{"formula": "calcium iridate (CaIrO₃)", "sg": "P6₃22", "case": "vanadium incorporated on the Ir sublattice, sublattice concentration 1/6", "xc": "r²SCAN", "remark": "doubtful", "substitutional energy [eV]": -5.99}